Simulation summary

Crystal	Space group	Case	lab value	Functional	Remark	Calculated VBM–CBM gap [eV]
Ga5Al3C6	No. 6	-	-	HSE	-	1.55
Rh3Ni	Pm-3m	(111) surface, 8.6 Å film	-	LDA	-	0.00
Sn3Si3N8	No. 9	-	-	r²SCAN	-	1.89
WMo	-	(111) film, about 7 Å thick, with Ru for the outermost W	-	HSE	-	0.00
ZnPb3STeSe2	No. 38	-	-	HSE12	doubtful: it relaxed to a cell whose proportions differ from the given one's by over 8%	1.12
(110) AlCu2Mn Heusler alloy surface	No. 225	8.3 Å film	bulk AlCu2Mn (Heusler, Fm-3m): band gap = 0 eV (metallic, no gap)	HSE	-	0.00
(10-10) Al3PdNb2 surface	No. 194	9.0 Å film	-	vdW-DF-C09	-	0.00
(010) Al2Au4Sr3 surface	No. 12	9.1 Å film	-	r2SCAN+rVV10	-	0.00
(100) Ga2CaSiN4 surface	No. 121	7.4 Å film	-	HSE	-	1.13
BaPbHf2O6	Fm-3m	-	-	DSH	-	5.20
Cu4C4N4TeSeS2	No. 8	-	-	HSE	-	2.97
Ba2SrB2O6	C2/m	-	-	HSE	-	5.30
MgAgBi	P4/nmm	(001) surface, 20.6 Å film	-	HSE	-	0.00
Ni6Pt2Fe6CoMn	No. 8	-	-	HSE	-	0.00
(010) Ba2N2F surface	No. 15	8.2 Å film	-	HSE	-	0.56
LaZnSi	I41md	(110) surface, 7.5 Å film	-	HISS	-	0.00